[LAK on r2SCAN geometries] amorphous InGaZnO4 generated with a cooling rate of 3 K/ps, O atom (bonded to 2 Ga and 1 Zn; 3.37 Å from the defect) at an O vacancy holding one H (charge +1; as H on metal; the missing O was bonded to 1 Ga and 3 Zn; nearest metals Ga at 1.8 Å, Zn at 1.9 Å, Zn at 2.9 Å, Zn at 3.1 Å and Ga at 3.3 Å) (remark: such values missed their lab check; a learned potential made the glass; includes a lasting rearrangement of the glass): C_Q(¹⁷O) = 4.32 MHz